Simulation summary

Formula	Space group	Case	Theory	Remark	Result
BaNiPF	#129	(001) biaxial strain, ε = -0.8%	HISS	-	theoretical band gap 0.00 eV
ZrTiAs2	#164	-	DFT-r2SCAN	-	ρ_calc 6.316 g/cc; mean NN distance 2.653 Å; a-axis lattice constant 3.678 Å; c-axis length 12.97 Å; mean bond length between the As site and its 6 nearest neighbours 2.672 Å
MgCdZn4O6	P3m1	-	DD-r²SCANH	-	theoretical E_g^dir 2.528 eV
TiCrC2	#160	-	DFT-HSE06	-	softest optical mode frequency at q = 0 (negative if unstable) 275.1 cm^-1
LaAg4	I4/mmm	-	vdW-DF-C09	-	mean atomic volume 21.0 Å³/atom
RbLiZnTe2	#156	-	DFT-r2SCAN	-	theoretical band gap 1.21 eV
TaRu2Cu	I-4m2	-	DFT-PBEsol	without LO-TO splitting	maximum zone-center phonon frequency (no LO-TO splitting) 227 cm^-1
Sc2NbZn	#123	(100)-plane biaxial strain: -3.6%, cell clamped out of plane	DFT-r2SCAN	-	mean NN distance 2.857 Å; min. Sc–1NN distance 2.810 Å; longest Sc–X distance (X = first-shell neighbor) 3.126 Å
TiIrPtAu	Pmmm	on the lattice of TiIrPtNi	PET-OMat-S (machine-learned potential)	-	softest optical mode frequency at q = 0 (negative if unstable) 131.7 cm^-1
Ca2La2Al3GaSi4	#8	-	PET-OMAD-S (machine-learned potential)	-	G_Hill 36.68 GPa; E_Hill 91.59 GPa; maximum zone-centre phonon frequency ω_max of the modelled cell 433.6 cm^-1; ΔE_mix vs. P-3m1 CaLaAl2Si2 and P-3m1 CaLaGa2Si2 -3.701 meV atom⁻¹; Poisson's ratio (Hill) 0.249; polycrystalline longitudinal sound velocity 5.284 km s⁻¹
K2Na2HgAs2	R-3m	-	DFT-PBEsol	-	average electron effective mass 0.23 m0
Ni5PdCu2	#139	-	PET-OMat-S (machine-learned potential)	-	G_Hill 73.42 GPa; E_Hill 194.0 GPa; C11 309.0 GPa; C12 83.40 GPa; C13 152.2 GPa; C33 237.1 GPa
NbRh2Hg	I4/mmm	-	rVV10	-	density of states within about 0.2 eV of the Fermi energy 0.440 states/eV per atom; average electron speed at the Fermi level 5.389 10⁵ m/s
HgSnAsSb	R3m	-	PET-OMat-S (machine-learned potential)	-	bulk elastic modulus 36 GPa
Cs3At2IBr3Cl3	#8	-	r²SCAN+D3(BJ)-ATM	-	average electron effective mass 1.03 m0
Be4S3O	#215	-	DFT-r2SCAN	-	theoretical band gap 2.97 eV